Computed values

Ga5Al3Sb8 (Cm), Si substituting for Al (site 2 of 3), 1 in 6 by r2SCAN+SOC (remark: doubtful: it includes the strain energy of another functional's geometry) → substitutional energy 1.59 eV
tetragonal GaAs (P4$_{2}$/mnm, #136), Bi$_{As}$ center, 1 in 16 by MACE-MPA-0 (machine-learned potential) → substitutional energy 1.08 eV
trigonal Sn$_{5}$Ge$_{5}$Si$_{2}$ (P3m1, #156), P$_{Ge}$ center (site 1 of 5), 1 in 15 by DFT-LDA (remark: doubtful) → substitutional energy 0.26 eV
tetragonal EuFe$_{2}$Si$_{2}$ (I4/mmm, #139), Ba$_{Eu}$ center, 1 in 5 by r2SCAN meta-GGA (remark: doubtful) → substitutional energy 1.81 eV
trigonal In$_{5}$GaAs$_{6}$ (P3m1, #156), P$_{As}$ center (site 6 of 6), 1 in 18 by MS1 (remark: doubtful: it includes the strain energy of another functional's geometry) → substitutional energy 0.06 eV
orthorhombic AuCuAl (Ama2, #40), In$_{Au}$ center, 1 in 12 by optPBE-vdW (remark: doubtful: it includes the strain energy of another functional's geometry) → substitutional energy 1.12 eV
double perovskite Ba2YSbO6 (Fm-3m), Lu substituting for Y, 1 in 4 by PET-OMat-S+D3(BJ) (machine-learned potential) → substitutional energy -0.33 eV
hexagonal Ru$_{2}$B$_{3}$ (P6$_{3}$/mmc, #194), Ge$_{Ru}$ center, 1 in 16 by r2SCAN meta-GGA → substitutional energy 5.23 eV
trigonal ordered HfS$_{0.6}$SeTe$_{0.4}$ (P3m1, #156), P$_{Se}$ center (site 2 of 5), 1 in 15 by rVV10 → substitutional energy 1.14 eV
BaSc2O4 (I41/amd), Pb substituting for Sc, 1 in 8 by HSE06 hybrid DFT (remark: doubtful: it includes the strain energy of another functional's geometry) → substitutional energy 7.64 eV
LaAl3Si (I4mm), Ga substituting for Al (5-fold site), 1 in 15 by vdW-DF3-opt2 (remark: doubtful: it includes the strain energy of another functional's geometry) → substitutional energy -0.33 eV
NiB (Cmcm), O substituting for B, 1 in 12 by r2SCAN meta-GGA → substitutional energy 0.91 eV
cubic LaAuCu$_{4}$ (F$\bar{4}$3m, #216), Ag$_{Au}$ center, 1 in 4 by PET-OMat-S (machine-learned potential) → substitutional energy 0.64 eV
monoclinic Rb$_{2}$MoO$_{2}$S$_{2}$ (C2/c, #15), W$_{Mo}$ center, 1 in 4 by r2SCAN meta-GGA (remark: doubtful: two programs disagree under PBEsol) → substitutional energy -0.47 eV
orthorhombic Sc$_{3}$InO$_{2}$ (Pmmn, #59), Cd$_{In}$ center, 1 in 4 by DFT (PBEsol) → substitutional energy 0.39 eV
TaTe$_{2}$, Nb$_{Ta}$ center in a sheet, 1 in 12 by r2SCAN+D3(BJ)-ATM (remark: doubtful: the cells may differ in a second way, such as a distortion that only some of them made, so their differences needn't come from the stated change) → substitutional energy -0.66 eV